Crystal & System & Method & Remark & Result \\
\hline
AlCl3 on pristine cubic (bixbyite) In2O3(111) & coverage 0.56 per nm², intact & rev-vdW-DF2//r²SCAN+rVV10 & not checked against measurements; counts from the monomer, though the vapour can be largely dimers & adsorption energy (negative if bound) -2.88 eV \\
HCl on the (0001) face of α-quartz SiO2 with 9.7 F per nm² & coverage 0.70 per nm², intact & r²SCAN+rVV10 & not checked against measurements & adsorption energy (negative if bound) -0.22 eV \\
Al(hfac)(CH3)2 adsorbed on Ru(0001) & hfac: hexafluoroacetylacetonate & optB88-vdW//rev-vdW-DF2 & the same calculation in rev-vdW-DF2 missed its lab check; some starts fell apart, so it may be short-lived & adsorption energy (negative if bound) -2.74 eV; formation energy (against Al(s), CH4(g), H2O(g), HF(g) and H2(g)) 5.92 eV \\
atomic O adsorbed on a free monolayer of h-BN & coverage 0.74 per nm² & rev-vdW-DF2//r²SCAN+rVV10 & not checked against measurements & adsorption energy (negative if bound) -1.96 eV; adsorption energy (against half a free O2 molecule) 1.12 eV \\
SiI4 adsorbed on Si-terminated TaSi2(10-12) & - & rev-vdW-DF2 & this method missed its lab check; some starts fell apart, so it may be short-lived & adsorption energy (negative if bound) -0.82 eV; formation energy (against HI(g), SiH4(g) and H2(g)) -3.48 eV \\
SF6/anatase TiO2(101) adsorption system with a bare substrate & coverage 0.86 per nm², intact & HSE06-D3//r²SCAN+rVV10 & not checked against measurements & adsorption energy (negative if bound) -0.33 eV \\
H2O adsorbate on the Al/Ni-terminated NiAl(110) facet & - & r²SCAN+rVV10//rev-vdW-DF2 & the same calculation in rev-vdW-DF2 missed its lab check & adsorption energy (negative if bound) -0.64 eV \\
SiH2(NMe2)2 adsorbed on bare Cu(111) & coverage 1.14 per nm², intact & rev-vdW-DF2 & the same calculation in r2SCAN+rVV10 missed its lab check & adsorption energy (negative if bound) -1.10 eV \\
Al(acac)(CH3)2* on Al/Sc-terminated Al3Sc(111) & acac: acetylacetonate & rev-vdW-DF2 & this method missed its lab check & adsorption energy (negative if bound) -1.51 eV; formation energy (against Al(s), CH4(g), H2O(g) and H2(g)) 3.16 eV \\
CH2CHCHCH2 adsorbed on the Rh (111) facet & - & RPBE//rev-vdW-DF2 & the same calculation in rev-vdW-DF2 missed its lab check & adsorption energy (negative if bound) -0.99 eV; formation energy (against CH4(g) and H2(g)) 4.08 eV \\
SiI3CH3 adsorbed on Si-terminated HfSi(210) (axes b < c < a) & - & rev-vdW-DF2 & this method missed its lab check; an adsorbate has partly split; some starts fell apart, so it may be short-lived & adsorption energy (negative if bound) -2.40 eV; formation energy (against CH4(g), SiH4(g), HI(g) and H2(g)) -4.36 eV \\
NF3 adsorbate on non-crystalline Al2O3 with an areal density of 7.2 OH groups per nm² & coverage 0.90 per nm², intact & HSE06-D3//r²SCAN+rVV10 & not checked against measurements; one small patch, and a learned potential made the glass; the surface is metastable, as it has a lower form & adsorption energy (negative if bound) -0.29 eV \\
Si0.5Ge0.5(100)-(2×1) with H-capped dimers (one H per dimer atom) and adsorbed AlCl3 & coverage 0.82 per nm², intact & RPBE-D3//r²SCAN+rVV10 & not checked against measurements; one random arrangement of the alloy; counts from the monomer, though the vapour can be largely dimers & adsorption energy (negative if bound) -0.78 eV \\
atomic chlorine on fluorine-terminated silicon (100) (2×1) with one fluorine per dimer atom & coverage 0.85 per nm² & ωB97M-V//r²SCAN+rVV10 & not checked against measurements; a bond of the surface opens & adsorption energy (negative if bound) -2.37 eV; adsorption energy (against half a free Cl2 molecule) -1.12 eV \\
Al(CH3)Cl2(ads) on Al3Ti(110) with Al termination & - & r²SCAN+rVV10//rev-vdW-DF2 & the same calculation in rev-vdW-DF2 missed its lab check & adsorption energy (negative if bound) -1.87 eV; formation energy (against Al(s), CH4(g), HCl(g) and H2(g)) -3.42 eV \\
pyridine adsorbed on hydroxylated monoclinic HfO2(-111), with 2.3 terminal OH and 2.3 bridging OH per nm² & coverage 0.76 per nm², intact & RPBE-D3//r²SCAN+rVV10 & not checked against measurements & adsorption energy (negative if bound) -1.24 eV \\
AlH3(N(CH3)3) adsorbed on Al-terminated θ-CuAl2(001) precovered with 15.7 Al per nm² & 1.46 nm² cell & r²SCAN+rVV10//rev-vdW-DF2 & the same calculation in rev-vdW-DF2 missed its lab check on clean surfaces & adsorption energy (negative if bound) -1.35 eV; change in adsorption energy from the clean surface (positive if weaker) 0.65 eV \\
PF3(ads) on Si-terminated t-MoSi2(112) with preadsorbed Si (15.7 nm⁻²) & 1.65 nm² cell & r²SCAN+rVV10//rev-vdW-DF2 & the same calculation in rev-vdW-DF2 missed its lab check on clean surfaces; the search may have missed a lower arrangement of the layer; the layer is metastable & adsorption energy (negative if bound) -0.76 eV \\
SiH4 on AlN(0001) with 0.75 F per top Al atom & coverage 1.00 per nm², intact & rev-vdW-DF2//r²SCAN+rVV10 & not checked against measurements; the slab has an unscreened polarization field; a bond of the surface opens & adsorption energy (negative if bound) -0.67 eV \\
MoO2Cl2 on H-precovered Mo(110) (10.7 H/nm²) & 1.12 nm² cell & RPBE//rev-vdW-DF2 & the same calculation in rev-vdW-DF2 missed its lab check on clean surfaces; the layer rearranges into a higher form than its reference, and a lower one may exist; it may split as it lands & adsorption energy (negative if bound) -1.76 eV; change in adsorption energy from the clean surface (positive if weaker) 1.11 eV \\
AlMe2(OiPr) adsorbed on amorphous Si3N4 with 4.3 NH2 and 4.3 NH per nm² & coverage 0.86 per nm², intact & ωB97M-V//r²SCAN+rVV10 & not checked against measurements; one small patch, and a learned potential made the glass; counts from the monomer, though the vapour can be largely dimers; the surface is metastable, as it has a lower form & adsorption energy (negative if bound) -2.00 eV \\
Ir(CH2CHCH2)3 on CH3C-precovered Ir(111) (3.7 CH3C/nm²) & 1.61 nm² cell & optB88-vdW//rev-vdW-DF2 & the same calculation in rev-vdW-DF2 missed its lab check on clean surfaces & adsorption energy (negative if bound) -0.90 eV \\
CHF3 on clean monoclinic ZrO2(-111) & coverage 0.75 per nm², intact & HSE06-D3//r²SCAN+rVV10 & not checked against measurements & adsorption energy (negative if bound) -0.60 eV \\
AlMe3 adsorbed on bare C54-TiSi2(001) & coverage 0.64 per nm², intact & rev-vdW-DF2 & not checked against measurements; the thin slab distorts; counts from the monomer, though the vapour can be largely dimers; the surface is metastable, as it has a lower form; a bond of the surface opens & adsorption energy (negative if bound) -1.71 eV \\
ZnEt2 adsorbed on Ge(100)-(2×1), with one H on each dimer atom & coverage 0.78 per nm², intact & rev-vdW-DF2//r²SCAN+rVV10 & not checked against measurements; at best metastable, as a reacted form is lower in r2SCAN+rVV10 & adsorption energy (negative if bound) -0.46 eV \\
HCl on F-terminated wurtzite ZnO(10-10), 11.9 F per nm² & coverage 0.75 per nm², intact & RPBE-D3//r²SCAN+rVV10 & not checked against measurements; the surface is metastable, as it has a lower form; at best metastable, as a reacted form is lower in r2SCAN+rVV10 & adsorption energy (negative if bound) -0.24 eV \\
atomic Cl on the mixed Al/Ir-terminated IrAl(110) surface & - & rev-vdW-DF2 & this method missed its lab check & adsorption energy (negative if bound) -3.30 eV; formation energy (against HCl(g) and H2(g)) -1.03 eV \\
PH3 adsorbate on hydroxylated rutile SnO2(110) with surface densities of 4.7 nm⁻² terminal OH and 4.7 nm⁻² bridging OH & coverage 0.78 per nm², intact & r²SCAN+rVV10 & not checked against measurements; depends on the slab's thickness & adsorption energy (negative if bound) -0.30 eV \\